Simulation summary

crystal & system & theory & remark & thermochemical threshold at 0 K [eV] \\
\hline
the gas-phase dissociative electron attachment e⁻ + TiCl3(OSiMe3) → TiCl2(OSiMe3)⁻ + Cl & - & B2GP-PLYP-D3(BJ)//ωB97X-D3(BJ) & not checked against measurements & 2.76 \\
the gas-phase dissociative ionization e⁻ + MnCl(CO)4 → Mn(CO)4 + Cl⁺ + 2 e⁻ & - & B2GP-PLYP-D3(BJ)//ωB97X-D3(BJ) & not checked against measurements; a ground state's spin is unsure; spin-contaminated & 16.83 \\
gas-phase dissociative electron attachment e⁻ + BMe2(NH2) → BMe(NH2) + CH3⁻ & - & ωB97M-V//ωB97X-D3(BJ) & not checked against measurements & 4.45 \\
gas-phase DI channel e⁻ + SiFClI$_{2}$ → 2e⁻ + SiClI$_{2}$⁺ + F & - & PBE0-D3(BJ)//ωB97X-D3(BJ) & not checked against measurements & 13.49 \\
the gas-phase dissociative ionization e⁻ + Nb(OMe)2 → Nb(OMe) + OCH3⁺ (rearranged) + 2 e⁻ & - & B2GP-PLYP-D3(BJ)//ωB97X-D3(BJ) & not checked against measurements & 12.55 \\
gas-phase dissociative electron attachment e⁻ + Mo(O)Et → MoO⁻ + C2H5 & - & CCSD(T)//ωB97X-D3(BJ) & not checked against measurements; some of this molecule's thresholds have a large triples correction; a ground state's spin is unsure & 1.50 \\
gas-phase dissociative electron attachment e⁻ + BCl(NEtMe) → BCl + NEtMe⁻ & - & PBE0-D3(BJ)//ωB97X-D3(BJ) & not checked against measurements & 3.37 \\
gas-phase dissociative electron attachment e⁻ + SnEt → Sn + C2H5⁻ & - & CCSD(T)//ωB97X-D3(BJ) & not checked against measurements; an atom's spin-orbit lowering may be too small & 2.26 \\
the gas-phase dissociative ionization e⁻ + MoBr(CO)2 → MoBr(CO) + CO⁺ + 2 e⁻ & - & PBE0-D3(BJ)//ωB97X-D3(BJ) & not checked against measurements; a ground state's spin is unsure & 15.42 \\
the gas-phase dissociative ionization e⁻ + GaH2(NHMe) → GaH2⁺ + NHMe + 2 e⁻ & - & CCSD(T)//ωB97X-D3(BJ) & not checked against measurements & 10.78 \\
gas-phase ion-pair formation e⁻ + HfF4(thf) → HfF3(thf)⁺ + F⁻ + e⁻ & thf: tetrahydrofuran & r²SCAN-D4//ωB97X-D3(BJ) & not checked against measurements & 9.05 \\
the gas-phase dissociative electron attachment e⁻ + BCl2(OSiMe3) → BCl(OSiMe3) + Cl⁻ & - & r²SCAN-D4//ωB97X-D3(BJ) & not checked against measurements & 1.45 \\
gas-phase dissociative ionization e⁻ + TeH(OSiMe3) → Te(OSiMe3)⁺ + H + 2 e⁻ & - & B2GP-PLYP-D3(BJ)//ωB97X-D3(BJ) & not checked against measurements & 10.32 \\
gas-phase dissociative electron attachment e⁻ + HfCpMe3 → HfMe3 + Cp⁻ & - & B2GP-PLYP-D3(BJ)//ωB97X-D3(BJ) & not checked against measurements & 3.05 \\
gas-phase dissociative ionization e⁻ + Mo(EtCp)(NO) → Mo(EtCp)⁺ (rearranged) + NO + 2 e⁻ & - & ωB97M-V//ωB97X-D3(BJ) & not checked against measurements; a ground state's spin is unsure & 8.74 \\
gas-phase ion-pair formation e⁻ + GaHMe2 → GaHMe⁺ + CH3⁻ + e⁻ & - & B2GP-PLYP-D3(BJ)//ωB97X-D3(BJ) & not checked against measurements & 9.61 \\
gas-phase ion-pair formation e⁻ + Cu(acac)(PF3) → Cu(acac)⁺ + PF3⁻ + e⁻ & acac: acetylacetonato & r²SCAN-D4//ωB97X-D3(BJ) & not checked against measurements; the double hybrid and the other functionals disagree & 9.25 \\
process GaH$_{2}$F(g) + e⁻ → GaHF(g) + H⁺(g) + 2e⁻ & - & PBE0-D3(BJ)//ωB97X-D3(BJ) & not checked against measurements & 16.82 \\
electron-induced heterolytic cleavage HfH$_{2}$F$_{2}$ → HfHF$_{2}$⁺ + H⁻ in the gas phase & - & ωB97M-V//ωB97X-D3(BJ) & not checked against measurements & 10.36 \\
NH$_{2}$⁻ + MoCl$_{5}$ fragmentation channel in DEA to gaseous MoCl$_{5}$(NH$_{2}$) & - & ωB97M-V//ωB97X-D3(BJ) & not checked against measurements & 0.56 \\
gas-phase dissociative electron attachment e⁻ + BMe2Cl → BMeCl + CH3⁻ & - & CCSD(T)//ωB97X-D3(BJ) & not checked against measurements & 4.39 \\
gas-phase ion-pair formation e⁻ + HfEt(NMe2)2 → HfEt(NMe2)⁺ (rearranged) + NMe2⁻ + e⁻ & - & PBE0-D3(BJ)//ωB97X-D3(BJ) & not checked against measurements & 9.15 \\
the gas-phase dissociative electron attachment e⁻ + HfHF2 → HfF2⁻ + H & - & PBE0-D3(BJ)//ωB97X-D3(BJ) & not checked against measurements & 2.13 \\
dissociative electron attachment to gas-phase YCl$_{2}$Br yielding Br⁻ and YCl$_{2}$ & - & r²SCAN-D4//ωB97X-D3(BJ) & not checked against measurements & 1.37 \\
dissociative electron attachment to gas-phase PFBr yielding F⁻ and PBr & - & r²SCAN-D4//ωB97X-D3(BJ) & not checked against measurements & 1.50 \\
gas-phase dissociative electron attachment e⁻ + Mo(NtBu)Cl → MoCl⁻ + NtBu & - & r²SCAN-D4//ωB97X-D3(BJ) & not checked against measurements; a ground state's spin is unsure & 3.38 \\
Cl-loss channel forming SnCl$_{3}$⁻ in DEA to gaseous SnCl$_{4}$ & - & r²SCAN-D4//ωB97X-D3(BJ) & not checked against measurements & -0.51 \\
the gas-phase dissociative electron attachment e⁻ + BMe2(CH2tBu) → BMe(CH2tBu) + CH3⁻ & - & r²SCAN-D4//ωB97X-D3(BJ) & not checked against measurements & 4.07 \\
process AlH$_{2}$(NiPr$_{2}$)(g) + e⁻ → AlH(NiPr$_{2}$)(g) + H⁺(g) + 2e⁻ & - & r²SCAN-D4//ωB97X-D3(BJ) & not checked against measurements & 17.05 \\
the gas-phase dissociative electron attachment e⁻ + ZrClBr → ZrBr⁻ + Cl & - & PBE0-D3(BJ)//ωB97X-D3(BJ) & not checked against measurements & 4.27 \\
electron-induced heterolytic cleavage GaHI → GaI⁺ + H⁻ in the gas phase & - & r²SCAN-D4//ωB97X-D3(BJ) & not checked against measurements & 9.59 \\
dissociative electron attachment to gas-phase CH$_{2}$FCH$_{2}$ yielding F⁻ and C$_{2}$H$_{4}$ & parent molecule: 2-fluoroethyl radical & PBE0-D3(BJ)//ωB97X-D3(BJ) & not checked against measurements & -1.07 \\